At the DFT (r2SCAN) level, Ti2PtNiGe2 (space group No. 160) (+1% uniaxial strain along [0001]) shows a cell length a of 4.081 Å, a unit cell dimension c of 20.31 Å, a density of 8.412 g/cm^3, a nearest-neighbor distance averaged over all atoms of 2.464 Å, a shortest bond length from Ni to its first coordination sphere of 2.426 Å and a longest Ni bond length in the first coordination shell of 2.487 Å.

According to DFT (r2SCAN), delta′-NbN (space group No. 194) (+0.5% biaxial strain in the (11-20) plane) has a cell length a of 2.979 Å, a unit cell dimension c of 5.608 Å, a density of 8.274 g/cm^3, a nearest-neighbor distance averaged over all atoms of 2.214 Å, a shortest bond length from N to its first coordination sphere of 2.214 Å and a longest N bond length in the first coordination shell of 2.220 Å. When unstrained NbN (δ', anti-NiAs type, P63/mmc) is measured, a = 2.968, c = 5.535 Å (nominal formula, NbNx). When unstrained NbN (δ, cubic, B1 (rock-salt), Fm-3m) is measured, the density is 8.47 g/cm³ (calculated from X-ray lattice constants).

According to DFT (r2SCAN), TiIrGe (space group No. 187) has a cell length a of 4.254 Å, a unit cell dimension c of 2.865 Å, a density of 11.57 g/cm^3 and a nearest-neighbor distance averaged over all atoms of 2.585 Å.

At the DFT (r2SCAN) level, Cr2Ir (space group No. 63) shows a cell length a of 3.686 Å, a b of 11.34 Å, a unit cell dimension c of 3.598 Å, a density of 13.08 g/cm^3, a nearest-neighbor distance averaged over all atoms of 2.546 Å and a shortest bond length from Cr to its first coordination sphere of 2.484 Å.

According to DFT (r2SCAN), LiNbOsSi (space group No. 216) has a cell length a of 6.046 Å, a density of 9.561 g/cm^3 and a nearest-neighbor distance averaged over all atoms of 2.618 Å.

According to DFT (r2SCAN), Ba2IrNiO6 (space group No. 225) has a cell length a of 8.035 Å, a density of 7.957 g/cm^3 and a nearest-neighbor distance averaged over all atoms of 2.138 Å.

At the r2SCAN+rVV10 level, PtTe (space group No. 166) shows a cell length a of 3.961 Å, a unit cell dimension c of 20.27 Å, a density of 11.68 g/cm^3 and a nearest-neighbor distance averaged over all atoms of 2.600 Å. Experiment gives it a = 3.963, c = 19.983 Å (ZrCl type, monoclinic structure described in idealised rhombohedral symmetry, hexagonal axes).

At the DFT (r2SCAN) level, TiGaSi (space group No. 63) (+1.6% uniaxial strain along [010]) shows a cell length a of 3.630 Å, a b of 13.81 Å, a unit cell dimension c of 3.613 Å, a density of 5.344 g/cm^3, a nearest-neighbor distance averaged over all atoms of 2.542 Å and a shortest bond length from Si to its first coordination sphere of 2.464 Å.

At the DFT (r2SCAN) level, MgTiPt6 (space group No. 123) shows a cell length a of 3.926 Å, a unit cell dimension c of 7.815 Å, a density of 17.13 g/cm^3 and a nearest-neighbor distance averaged over all atoms of 2.750 Å.

According to DFT (r2SCAN), AgBi3S6 (space group No. 2) (-1.6% uniaxial strain along [010]) has a cell length a of 4.273 Å, a b of 6.841 Å, a unit cell dimension c of 8.813 Å, a density of 6.211 g/cm^3, a nearest-neighbor distance averaged over all atoms of 2.573 Å and a shortest bond length from S to its first coordination sphere of 2.389 Å.

According to r2SCAN+D3(BJ), SbN9 (space group No. 148) (at 6 GPa) has a cell length a of 6.854 Å, a unit cell dimension c of 17.68 Å, a density of 3.434 g/cm^3, a nearest-neighbor distance averaged over all atoms of 1.259 Å, a shortest bond length from Sb to its first coordination sphere of 2.175 Å and a longest Sb bond length in the first coordination shell of 2.175 Å.

At the DFT (r2SCAN) level, RbKAuAs (space group No. 40) (at 6 GPa) shows a cell length a of 5.847 Å, a b of 7.472 Å, a unit cell dimension c of 9.579 Å, a density of 6.293 g/cm^3, a nearest-neighbor distance averaged over all atoms of 2.869 Å and a shortest bond length from Au to its first coordination sphere of 2.484 Å.

At the DFT (r2SCAN) level, MgAl2SnO6 (space group R3) shows a cell length a of 5.011 Å, a unit cell dimension c of 13.39 Å, a density of 5.010 g/cm^3, a nearest-neighbor distance averaged over all atoms of 1.902 Å, a shortest bond length from Mg to its first coordination sphere of 2.033 Å and a longest Mg bond length in the first coordination shell of 2.141 Å.

According to DFT (r2SCAN), Sr2HfSnO6 (space group No. 12) has a cell length a of 9.943 Å, a b of 5.755 Å, a unit cell dimension c of 5.781 Å, a density of 7.008 g/cm^3, a nearest-neighbor distance averaged over all atoms of 2.151 Å and an angle β between the conventional lattice vectors a and c of 125.5 deg.

At the DFT (r2SCAN) level, LiZn2AlO4 (space group No. 121) shows a cell length a of 4.484 Å, a unit cell dimension c of 8.699 Å, a density of 4.342 g/cm^3 and a nearest-neighbor distance averaged over all atoms of 1.849 Å.

According to DFT (r2SCAN), GeO2 (space group No. 141) has a cell length a of 3.709 Å, a unit cell dimension c of 9.062 Å, a density of 5.576 g/cm^3 and a nearest-neighbor distance averaged over all atoms of 1.876 Å. As measured, GeO2 (amorphous) has a density of 3.604 g/cm³.